DFT results

formula & symmetry & system & theory & remark & result \\
\hline
2H-MoS2 & No. 194 & Cl_S–H_i center, 2H polytype, at the measured lattice, charge -1, Cs symmetry, local vibrational mode: the 3rd highest of 4 & HSE06 & - & harmonic frequency calculated in the 72-atom host supercell with one k-point 829 cm^-1 \\
amorphous In-Ga-O with In:Ga = 1:2 & - & Ga atom (bonded to 4 O; 2.82 Å from the defect) at interstitial H (charge -1; as H on metal; nearest metals Ga at 1.6 Å, In at 2.5 Å, Ga at 2.7 Å, Ga at 2.8 Å and In at 3.5 Å) & r2SCAN & such values missed their lab check; a learned potential made the glass; usually not the lowest form at this charge; includes a lasting rearrangement of the glass & ⁷¹Ga C_Q -14.4 MHz; EFG asymmetry parameter η 0.64 \\